## rhombohedral Sc<sub>3</sub>Zr<sub>2</sub>N<sub>4</sub> (R-3m)
r2SCAN results
volumetric mass density: 5.23 g/cm^3
decomposition energy ΔE<sub>d</sub> (compound minus competing phases): 61 meV atom⁻¹
cohesive energy E<sub>c</sub>: 6.60 eV per atom
DOS(E<sub>F</sub>): 0.32 per eV per atom

## tetragonal ordered In<sub>0.5</sub>Al<sub>0.5</sub>S (I4/mcm)
r2SCAN+rVV10 results
volumetric mass density: 3.83 g/cm^3
cohesive energy E<sub>c</sub>: 4.15 eV per atom
DOS(E<sub>F</sub>): 0.014 per eV per atom